When tetragonal CaSc2Au3(110) surface (space group No. 123) is calculated with r2SCAN meta-GGA, the surface energy σ is 1.04 J m-2. When cubic HfTiW4(210) surface (space group No. 216) is calculated with r2SCAN meta-GGA, the surface energy σ is 3.31 J m-2. When rhombohedral CdSnF6(01-12) surface (space group No. 148) is calculated with r2SCAN+rVV10, the surface energy σ is 0.49 J m-2. When orthorhombic Ag16Sn7TcTe8S16(010) surface (space group No. 42) is calculated with r2SCAN+rVV10, the surface energy σ is 0.39 J m-2. When hexagonal SrNi2Ir3(21-31) surface (space group No. 191) (without spin polarization) is calculated with r2SCAN meta-GGA, the surface energy σ is 2.00 J m-2. When orthorhombic Y2Pd5Ga5(021) surface (space group No. 47) is calculated with r2SCAN meta-GGA, the surface energy σ is 1.30 J m-2. We ran r2SCAN+rVV10 on rhombohedral BaSb2B2O7(10-14) surface (space group No. 155) and found that its surface energy σ is 0.62 J m-2. When the (105) surface of MnFe4SiB2 (space group I4/mcm) is calculated with r2SCAN meta-GGA, the surface energy σ is 2.62 J m-2.